Calculations on a Ga atom (bonded to 4 O; 1.97 Å from the defect) at an O vacancy (charge 0; the missing O was bonded to 2 In, 1 Ga and 1 Zn; nearest metals Ga at 2.0 Å, Zn at 2.5 Å, In at 2.6 Å, In at 2.9 Å and Zn at 3.3 Å) in amorphous InGaZnO4 with a low mass density of 4.75 g cm⁻³ with r2SCAN meta-GGA (remark: such values missed their lab check; a learned potential made the glass) yield a quadrupole coupling C_Q of ⁷¹Ga of 21.0 MHz and a field-gradient asymmetry η of 0.63.